Ta2VN3 (P-62m, hexagonal) | DFT (r2SCAN) | mass density 11.64 g/cm³ | E_coh 7.14 eV per atom | density of states at the Fermi level 0.183 per eV per atom
CuPO2F2 (C2/m, monoclinic) | r²SCAN+rVV10 | volume per atom 14 A^3/atom